DFT results

monoclinic H6 O6 P3 Yb1 in C2/m, No. 12; r2SCAN+rVV10; sizes of spin moments (with spin-orbit coupling, Yb) 0.87 μB; net spin moment (with spin-orbit coupling) 0.92 μB per formula unit
tetragonal SrYBi intermetallic in I4/mmm, No. 139; r2SCAN+rVV10; sizes of spin moments (with spin-orbit coupling, Y) 0.41 μB; net spin moment (with spin-orbit coupling) 0.75 μB per formula unit
tetragonal CrFe3Ir4 intermetallic in I4/mmm, No. 139; r²SCAN; sizes of spin moments (with spin-orbit coupling, Cr) 2.51 μB; sizes of spin moments (with spin-orbit coupling, Fe) 3.12 μB; sizes of spin moments (with spin-orbit coupling, Ir) 0.19 μB; net spin moment (with spin-orbit coupling) 1.13 μB per formula unit
monoclinic cesium potassium vanadium iodide (Cs2KVI6) in C2/m, No. 12; r2SCAN+U+rVV10; sizes of spin moments (with spin-orbit coupling, V) 2.00 μB; net spin moment (with spin-orbit coupling) 2.01 μB per formula unit